DFT results

Ga4Sb3As (space group R3m) by RPBE (remark: doubtful) → average DOS within approximately ±0.2 eV of the Fermi level 0.026 states/eV per atom
SbF4I (space group P4/nmm, tetragonal) by PBE+D3(BJ) → average DOS within approximately ±0.4 eV of the Fermi level 0.312 states/eV per atom